DFT results

r²SCAN predicts that a neutral yttrium-site vacancy in AuInY (space group P31m, No. 157) (27-site supercell) has a mean radial shift ⟨Δr⟩ of the defect's first neighbours (negative if inward) of -0.032 Å and a largest displacement of a host atom of 0.209 Å.
r2SCAN+SOC predicts that IrRu5Ti6 (001) (space group Immm, No. 71) (6.5 Å thick film) has a DOS within ~0.2 eV of EF of 0.720 states/eV per atom.
PET-OMat-S (machine-learned potential) gives CoNi3 (100) (space group Imm2, No. 44) (6.1 Å thick film) a surface energy σ of 2.4 J/m2.
DFT-LDA predicts that Br6CdV2 (space group C2/m, No. 12) (remark: not the ground state) has a largest local spin magnetic moment μ_spin of 2.593 Bohr magnetons.
MS-PBEl gives Au5O2Rb7 (space group Immm, No. 71) (remark: doubtful: the result may owe much to the strain of another method's geometry) a calculated widest DOS gap near the Fermi level EF of 0.312 eV and a calculated HOMO-LUMO gap of 0.312 eV.
HSE gives Mg4Sr5Zn (101) (space group P4/mmm, No. 123) (4.0 Å thick film) a DOS within ~0.2 eV of EF of 0.999 states/eV per atom.
r2SCAN-L gives zirconium substituting for scandium in Co3Hf2Sc2 (space group R-3m, No. 166) (1 out of 8) (remark: doubtful: it includes the strain energy of another functional's geometry) a substitutional energy of 0.2 eV.
HSE gives Ti5Si3 (space group P63/mcm) a DOS within ~0.4 eV of EF of 0.415 states/eV per atom.